DFT results

[DFT (r2SCAN)] monoclinic AlGa₂P₃ (space group Cm), ordered, space group Cm, 50% unlike pairs: energy relative to the Cm order with 44% unlike pairs = 0.212 meV/atom
[DFT-PBEsol] rhombohedral AlNiLa₂O₆ (space group R3̄): magnetic moment = 0.10 μB per atom
[CHGNet 0.3.0 (machine-learned potential)] trigonal Ta₂Ba₃NaO₉ (space group P3̄m1), [11̄00]–[112̄0] shear strain: +1.8%: energy relative to the unstrained cell = 0.521 meV/atom, shear stress = 0.761 GPa
[rVV10] monoclinic TaHf₃S₂Te₅Se (space group Pm): density of states within about 0.4 eV of the Fermi level = 0.409 states/eV per atom